DFT results

When perovskite LuGaO3 (temperature: 300) is calculated with DFT-r2SCAN, the highest principal lattice thermal conductivity (LTC) at 300 K from an r2SCAN phonon BTE calculation is 6.62 W m-1 K-1, the κL (avg., isotopically pure, 300 K, r2SCAN-BTE) is 6.32 W m-1 K-1, the four-phonon scattering rate of heat-carrying phonons normalized to their total rate at 300 K (Boltzmann equation, r2SCAN functional) is 8.6 %, the cutoff MFP giving half of the total lattice thermal conductivity at 300 K by the BTE with the r2SCAN meta-GGA is 46.3 nm, the lattice contribution to the thermal conductivity along a at 300 K (Boltzmann transport, r2SCAN functional) is 6.23 W m-1 K-1 and the component of the lattice thermal conductivity tensor along b at 300 K (DFT-r2SCAN, BTE) is 6.01 W m-1 K-1.

When In3SbSe6 (#12) is calculated with DD-r2SCANH with spin-orbit coupling, the lowest direct band-to-band transition energy minus band gap in DD-r2SCANH is 0.21 eV.